Simulation summary

Nb self-diffusion along the Σ5 (210)[001] symmetric tilt grain boundary in bcc Nb | GGA-PBEsol (remark: the same calculation in r2SCAN missed its lab check) | formation energy of the Nb vacancy: 1.08 eV | formation energy of the Nb self-interstitial: 0.79 eV